Computed values

Q: What does r²SCAN+rVV10 give for a gain peak (mostly the symmetric C-H stretch of CH3 bonded to O; the higher in wavenumber of 2 such) in the infrared difference spectrum (after less before, reacting groups only, field normal to the surface, 20 cm-1 line width) of the step O-H* + Hf(OMe)4 → O-Hf(OMe)3* + MeOH on hydroxylated α-Al2O3(0001), with 15.3 bridging OH per nm² (1.4 nm² cell) (remark: such values missed their lab check in r2SCAN+rVV10; the product may have lower forms)?
A: The harm. freq. is 2946 cm^-1.

Task: estimate the PBEsol at r²SCAN's lattice result for an In atom occupying a Hf lattice site adjacent to a N atom occupying an O lattice site (In_Hf–N_O) in monoclinic HfO2 (P2_1/c) (charge +4, at a 3-fold site of O, C1 symmetry, local vibrational mode: the 2nd highest of 3, mainly a stretch of O-N) (remark: its lab check passed, but had no case like this; the structure may be metastable in r2SCAN).
Answer: harm. freq. 1156 cm^-1

Q: What does r2SCAN give for a N atom occupying an O lattice site (N_O) in cubic In2O3 (charge 0, C1 symmetry, local vibrational mode: the only one, mainly a stretch of In-N) (remark: its lab check passed, but had no case like this; may lie within the host's longitudinal optical band)?
A: The harm. freq. is 644 cm^-1 and the harmonic frequency with ¹⁸O substituted for ¹⁶O at a nearby O site is 641 cm^-1.

Q: What does r²SCAN+rVV10 give for the band of the antisymmetric Si-C stretch of CH3 bonded to Si (mixed with the rock of CH3 bonded to Si; skeletal bend at Si bonded to two C, N and O; one mode per cell) at the reacting site before the step O-H* + O-SiMe2(NMe2)* → (O)2SiMe2* + HNMe2 (earlier: SiMe2(NMe2)2 binds at O-H and loses NMe2 as HNMe2) on SiO2 (amorphous, surface OH: 4.1 nm⁻²) (1.5 nm² cell) (remark: such values missed their lab check in r2SCAN+rVV10; one small patch, and a learned potential made the glass)?
A: The harm. freq. is 807 cm^-1.